DFT results

* In₄Bi [P3̄m1, #164]: r2SCAN E_f 0.05 eV per atom